Simulation summary

Q: What does LAK on r2SCAN geometries give for an O atom (bonded to 2 In and 1 Ga; 3.48 Å from the defect) at interstitial H (charge -1; as a hydroxyl; nearest metals Zn at 2.3 Å, Zn at 2.4 Å, In at 2.4 Å, Zn at 2.5 Å and Ga at 3.3 Å) in amorphous 2:1:2 indium-gallium-zinc oxide (remark: such values missed their lab check; a learned potential made the glass; it may ionize in a larger cell; metals trap two of the electrons, and in HSE06 such forms are almost never as stable as charge +1)?
A: The ¹⁷O quadrupolar coupling constant C_Q is 4.88 MHz.

Task: estimate the r2SCAN with a full core hole result for an O atom (of a hydroxyl; neighbours Ga at 1.93 Å (which has 4 O), Zn at 2.06 Å (4 O), In at 2.31 Å (6 O); H at 0.982 Å; 0.98 Å from the defect) at interstitial H (charge +1; as a hydroxyl; nearest metals Ga at 2.4 Å, Zn at 2.5 Å, Ga at 2.7 Å, Zn at 2.8 Å and In at 2.9 Å) in amorphous 1:1:2 indium-gallium-zinc oxide (1 eV smearing, energy calibration from the experimental ZnO peak position) (remark: not checked against measurements; a learned potential made the glass).
Answer: O K-edge XAS peak cross-section (1st of 2 peaks) 1.59 Mb and O K-edge XAS peak cross-section (peak 2 of 2) 1.07 Mb

Task: estimate the ωB97X-D3(BJ) result for the metathesis reaction SiH2ClCH3 + AlH3 → SiH3Cl + AlH2(CH3) in the gas phase.
Answer: Δ_rS(298 K, 1 bar) 16.2 J/(mol K) and zero-point energy correction to the reaction enthalpy 0.8 kJ/mol

Q: What does HSE06 give for Zr on Si's site near the interface of orthorhombic Hf0.5Zr0.5O2(100) on amorphous SiO2 (1.1 Å into the amorphous SiO2 from interface 1, at a site bonded to 4 O, Fermi level at the VBM of orthorhombic Hf0.5Zr0.5O2, against hcp Zr and Si) (remark: one site in one model; a hybrid's energy for a metal is a doubtful reference; not checked against measurements)?
A: The formation energy of the +2 charge state is -3.76 eV, the formation energy of the +1 charge state is -1.88 eV, the formation energy of the 0 charge state is -1.16 eV and the formation energy of the -1 charge state is 4.45 eV.

Task: estimate the PBEsol result for the Sn_Te defect in zinc telluride (F-43m, no. 216) (q = -2).
Answer: on-site IFC of Sn (isotropic) 10.5 eV/Å²

Q: What does CCSD(T)//ωB97X-D3(BJ) give for gaseous TiF3(NH3) (name: amminetrifluorotitanium) (remark: not checked against measurements; a ground state's spin is unsure; this method's vertical and adiabatic electronic energies are in an impossible order, so at least one is poor)?
A: The adiabatic electron affinity (optimised anion fragmented but still loosely held together) is 0.14 eV.

Task: estimate the HSE06 on r2SCAN geometries result for a Ga atom (bonded to 4 O; 3.44 Å from the defect) at an O vacancy holding one H (charge -1; as H on metal; the missing O was bonded to 1 In and 2 Ga; nearest metals Ga at 1.7 Å, Ga at 2.1 Å, Ga at 2.5 Å, In at 3.2 Å and In at 3.4 Å) in amorphous 1:2:1 indium-gallium-zinc oxide (remark: such values missed their lab check; a learned potential made the glass; metals trap two of the electrons, and in HSE06 such forms are almost never as stable as charge +1; includes a lasting rearrangement of the glass).
Answer: ⁷¹Ga C_Q -17.5 MHz

Q: What does harmonic transition-state theory on r2SCAN+rVV10//rev-vdW-DF2 give for Me-amd* → CH3NC(CH3)NCH2* + H* on the (110) surface of CoSi2, Co/Si-terminated (Me-amd: N,N'-dimethylacetamidinate) (remark: the same calculation in rev-vdW-DF2 missed its lab check on barriers)?
A: The log10(k_f/s⁻¹) at 200 °C is 4.3, the log10(k_f/s⁻¹) at 300 °C is 5.7, the log10(k_f/s⁻¹) at 400 °C is 6.7 and the 300 °C reverse rate constant per site at unit coverages, log10(k/s⁻¹) is 2.3.

Q: What does BEEF-vdW + harmonic transition-state theory on rescaled rev-vdW-DF2 geometries and vibrations give for diffusion of subsurface S toward the Rh(100) surface (areal density 1.7 S nm⁻², outward hop from the lowest-energy site between 2.15 and 4.3 Å deep to the lowest-energy on-surface site) (remark: not checked against measurements; the saddle leads to a state with a displaced host atom)?
A: The log10 of the rate coefficient in 1/s at 200 °C is 11.0, the log10 of the rate coefficient in 1/s at 300 °C is 11.4 and the log10 of the rate coefficient in 1/s at 400 °C is 11.6.

Task: estimate the PBEsol ΔSCF on r2SCAN+rVV10 geometries result for an F atom (bonded to Ge of the surface; F-surface Ge 1.79 Å) of reacted XeF2 (split into Xe (with no bond to the surface) and 2 × F (on Ge)) on Ge(100)-(2×1), with one H on each dimer atom (coverage 0.78 per nm²) (remark: not checked against measurements; other products may be lower).
Answer: F 1s XPS chemical shift referenced to the F atom bonded to Xe in the free XeF2 molecule -2.31 eV

Task: estimate the rev-vdW-DF2 result for Ir in place of one Si atom in the top plane of the Si-terminated NiSi2(111) surface (Ir relaxes off the site) (remark: this method missed its lab check on pure metals).
Answer: substitution energy E_sub (Ir on the Si site, elemental solid reference states) 0.78 eV and solute segregation energy (zero at the corresponding site 4.6 Å deep, negative where this site is more stable) 0.88 eV

Q: What does LAK on r2SCAN geometries give for an O atom (bonded to 2 Ga and 1 Zn at 1.82 to 2.11 Å) in amorphous GaZnO_x (Ga/Zn = 2/1) (undefected host, quenched structure no. 3) (remark: such values missed their lab check; a learned potential made the glass)?
A: The ¹⁷O quadrupolar coupling constant C_Q is 5.27 MHz.

Task: estimate the r2SCAN+rVV10 result for the band of the Ru-C stretch of CH2 bonded to C and Ru (mixed with the skeletal bend at C bonded to three C and Ru; the lower in wavenumber of 2 such; one mode per cell) at the reacting site after the step Ru(dmbd)(CO)3 → Ru(dmbd)(CO)2* + CO* (dmbd = 2,3-dimethylbutadiene) on clean Al(111) (simulation cell of 1.1 nm²) (remark: not checked against measurements; the product may have lower forms).
Answer: surface-normal component of the infrared intensity per cell 0.0 km/mol

Task: estimate the rev-vdW-DF2 result for Rh(CH2CHCH2)(CO)2 adsorbed on Si-terminated MnP-type RhSi(011) (axes b < a < c) precovered with 3.8 N(CH3)2 per nm² (A = 1.58 nm²).
Answer: net atoms-in-molecules (AIM) charge of the adsorbate -1.32 e, adsorbate-induced work function change 0.15 eV and upper end of the adsorbate's harmonic vibrational spectrum 3165 1/cm

Q: What does one-shot HSE06 on r2SCAN+rVV10 orbitals and geometries give for a free-standing (001) film of 6 cation layers cut from polar orthorhombic (Pca21) ZrO2 (polar axis c, 1×2 cell, with 2 × (OH⁻ added on the positive face and H⁺ added on the negative face), doped with 1 Hf for Zr per 53 Å² cell, dopants in the outermost cation layer at the polarization's positive face) (remark: not checked against measurements; sensitive to the arrangement of H; the k-mesh can miss a band edge)?
A: The ionization energy at the positive polar face is 7.60 eV, the VBM depth below the vacuum level of the negative polar face is 6.64 eV, the EA of the positively polarized surface is 2.27 eV, the electron affinity of the negative polar surface is 1.30 eV and the computed band-gap energy (counting any surface states) is 5.34 eV.

Task: estimate the r²SCAN result for Ag substituting for Ir at the Σ3 (111)[1-10] symmetric tilt grain boundary in CsCl-type IrAl (substituting on the most open Ir site, one solute atom per 0.62 nm²) (remark: not checked against measurements).
Answer: impurity segregation energy with respect to a substitutional lattice site in bulk IrAl (negative if bound) -0.94 eV

Task: estimate the HSE06 ΔSCF on r2SCAN+rVV10 geometries result for a surface Si atom (bonded to 3 Si, and to N of the adsorbate; 1.4 Å below the adsorbate-free surface's top heavy atom) beside reacted HfCp(NMe2)3 (split into C9H17FHfN2 (with F from the slab, with no bond to the surface) and C2H6N (on Si)) on Si(100)-(2×1) with two F atoms per dimer, one at each end (0.85 nm⁻² coverage) (remark: its lab check passed, but had no case like this; other products may be lower; less sure, as electrons probably drifted into a level that the hole pulls down).
Answer: binding energy E_b of the silicon 2p3/2 level with respect to the vacuum level of the surface without adsorbates (calibrated to one measured line) 106.21 eV and XPS chemical shift of Si 2p3/2 from the substrate component 0.49 eV

Task: estimate the HSE06 on r2SCAN geometries result for an O atom (bonded to 1 Ga and 2 Zn; 3.08 Å from the defect) at an O vacancy (charge 0; the missing O was bonded to 1 Ga and 3 Zn; nearest metals Zn at 1.6 Å, Ga at 1.6 Å, Zn at 1.8 Å, Ga at 3.0 Å and Zn at 3.0 Å) in amorphous GaZnO_x (Ga/Zn = 1/1) (remark: such values missed their lab check; a learned potential made the glass).
Answer: ¹⁷O quadrupolar coupling constant C_Q -6.05 MHz

Task: estimate the r2SCAN ΔSCF on r2SCAN+rVV10 geometries result for a surface O atom (bonded to 2 H and Ta; donating an H bond to Cl, donating an H bond to O; 1.1 Å below the adsorbate-free surface's top heavy atom) beside reacted SiMe3Cl (split into C3H9Si (on O) and Cl (with no bond to the surface)) on amorphous Ta2O5 surface with OH at an areal density of 4.7 nm⁻² (0.79 nm⁻² coverage) (remark: its lab check passed, but had no case like this; one small patch, and a learned potential made the glass; the surface is metastable, as it has a lower form; other products may be lower).
Answer: binding energy E_b of the oxygen 1s level with respect to the vacuum level of the surface without adsorbates (calibrated to one measured line) 537.53 eV, XPS chemical shift of O 1s from the substrate component 2.30 eV, initial-state contribution to the O 1s core-level shift relative to the substrate peak 0.77 eV and O 1s final-state shift vs. the substrate line 1.53 eV

Q: What does optB86b-vdW on r2SCAN geometries give for Bi diffusing by the vacancy mechanism in nickel monoaluminide (Pm-3m, no. 221) (starting from an Bi_Ni–V_Ni pair, whose minimum-energy arrangement puts Bi on the Al sublattice) (remark: not checked against measurements; an upper bound; activation energies built on it missed their lab check)?
A: The migration energy for three-dimensional diffusion is 2.32 eV and the highest transition-state energy among the impurity hops, referenced to the ground-state impurity–vacancy complex is 1.07 eV.

Task: estimate the DD-RSH-CAM result for the Cr_Zn defect in MgZnO2 (Pmc2_1, no. 26) (chemically ordered alloy) (remark: this method missed its lab check on levels).
Answer: zero-phonon transition energy for electron capture by the q = +2 defect 3.53 eV, Franck–Condon shift for electron capture at charge +2 1.67 eV, avg. phonon energy (e⁻ capture at q = +2) 90 meV, lower bound to the Huang-Rhys S factor for electron capture at a centre in charge state +2 18.6, classical barrier for nonradiative electron capture in the +2 charge state 0.52 eV and E_em (radiative e⁻ capture, initial charge +2) 1.86 eV

Task: estimate the r2SCAN on HSE06 geometries result for N on O's site next to N on O's site in rutile GeO2 (P42/mnm) (charge 0, spin 1, about C2h symmetry, nucleus: O with 3 Ge at 1.88 to 1.92 Å, 2.69 Å from the atom with the most spin, mean of 4 alike) (remark: in a test radical the isotropic part was over 25% off the all-electron value).
Answer: isotropic ¹⁷O HFCC -3.53 MHz and anisotropic part b of the ¹⁷O hyperfine interaction (A∥ = a_iso + 2b) -1.98 MHz

Task: estimate the RPBE//rev-vdW-DF2 result for the reaction AlF* → Al* + F* on Al-terminated D023-ZrAl3(110).
Answer: intrinsic activation energy of the surface step, from the adsorbed reactant 0.35 eV and TS energy vs. gas-phase reactant -1.16 eV

Q: What does PBEsol ΔSCF on r2SCAN geometries give for the O_P-N_P associate in cubic gallium phosphide (charge +1, atom: O with 3 Ga at 2.01 Å, part of the defect) (remark: such values missed their lab check; one k-point can split like atoms by about 0.3 eV)?
A: The O 1s core-level binding energy shift relative to substitutional O on the P site in charge state +1 is -0.03 eV.

Q: What does r2SCAN+rVV10 give for an unsupported 5-cation-layer HfO2 (111) slab cleaved from the cubic Fm-3m phase (2 O replaced by 2 F apiece on each surface per 44 Å² cell) (remark: not checked against measurements; the film left that phase as it relaxed, and what it became depends on the search)?
A: The interlayer relaxation between cation layers 1 and 2 relative to the bulk (numbered from the surface, averaged over both faces) is 7.5 % and the interlayer relaxation between cation layers 2 and 3 relative to the bulk (numbered from the surface, averaged over both faces) is 7.3 %.

Task: estimate the LAK on r2SCAN geometries result for the nearest metal to an H on metal at interstitial H (charge -1) in amorphous 4:2:3 indium-gallium-zinc oxide (remark: such values missed their lab check; a learned potential made the glass; some sites include a lasting rearrangement of the glass; most sites probably have a lower form).
Answer: ⁶⁷Zn QCC magnitude (C_Q), avg. of 8 sites where the metal is Zn 20.9 MHz, 8-site minimum of the magnitude of C_Q = eQV_zz/h for Zn-67 where the atom in question is Zn 9.5 MHz, upper end of the range of ⁶⁷Zn C_Q magnitudes across 8 sites occupied by zinc 34.0 MHz, 1σ dispersion in the magnitude of C_Q (e²qQ/h) for ⁶⁷Zn over 8 zinc sites 7.2 MHz and average of abs(C_Q) for zinc-67 over the 5 sites where it is bound to 3 O and 1 H 23.3 MHz

Q: What does DD-PBE0 on HSE06 geometries give for C on O's site next to Ga on Al's site in alpha-Al2O3 (R-3c) (charge 0, spin 1, about C1 symmetry, nucleus: C with 1 Ga at 1.90 Å and 3 Al at 1.94 to 2.13 Å, part of the defect and with the most spin)?
A: The ¹³C Fermi contact term a is 25.2 MHz, the dipolar ¹³C hyperfine coupling constant T (A∥ = a_iso + 2T) is -35.1 MHz and the N↑ − N↓ in the atom's Voronoi cell is 1.443 electrons.

Q: What does r2SCAN + harmonic transition-state theory give for interstitial F diffusion in ditungsten carbide (P-31m, no. 162) (along the fastest axis, parallel to the (001) plane, HF and H2 partial pressures of 1 bar each, dilute-solution approximation, compound formation neglected) (remark: not checked against measurements; reaching this path from the most stable site may cost more)?
A: The common logarithm of the permeability coefficient in atoms per metre per second at 100 °C is -36.5, the common logarithm of the permeability coefficient in atoms per metre per second at 400 °C is -12.4 and the common logarithm of the permeability coefficient in atoms per metre per second at 800 °C is -1.1.

Q: What does r2SCAN+rVV10//rev-vdW-DF2 give for NH2NH on Mo(321) with 6.3 preadsorbed Br atoms per nm² (A = 1.11 nm²) (remark: the same calculation in rev-vdW-DF2 missed its lab check on clean surfaces)?
A: The formation energy (reference species: NH3(g), H2(g)) is 0.19 eV and the change in adsorbate binding energy from the clean surface (positive = weakened, negative = strengthened) is 0.54 eV.

Q: What does r2SCAN on HSE06 geometries give for the Sr_Zr defect in baddeleyite (zirconia) (charge -1, spin 1/2, about C1 symmetry, nucleus: Zr with 7 O at 2.03 to 2.32 Å, 3.92 Å from the atom with the most spin) (remark: this charge is never the stable one; the isotropic part lacks core polarization; in a test radical the isotropic part was over 25% off the all-electron value)?
A: The ⁹¹Zr anisotropic hyperfine coupling constant b (A∥ = a + 2b) is -4.09 MHz.

Task: estimate the HISS result for the H_i-Mg_Al associate in wurtzite aluminum nitride (total magnetic moment 1 μB for q = +1 and 0 μB for q = 0) (remark: such barriers missed their lab check, and real ones can be far lower).
Answer: ΔE_b for hole capture, q = 0 (classical, from potential energy curves along the configuration coordinate) 0.04 eV and ΔE_b for h⁺ capture (Marcus), initial charge state 0 0.05 eV

Task: estimate the r2SCAN+rVV10 result for fluorinated anatase TiO2(101), with 5.2 terminal F and 5.2 bridging F per nm², after adsorbing 1.7 HF per nm² (cell area 1.16 nm²) (remark: a rebuilt layer, which a real surface needn't reach).
Answer: avg. Bader partial charge prior to modification, surface Ti binding 1 added F 2.38 e, mean Bader charge of surface Ti bonded to 1 added F, after modification 2.37 e, average length of intact back bonds to F and O before modification, for surface Ti that bonds to 1 added F 1.944 Å and avg. length of intact Ti–F/Ti–O back bonds, after modification, surface Ti with 1 added F 1.946 Å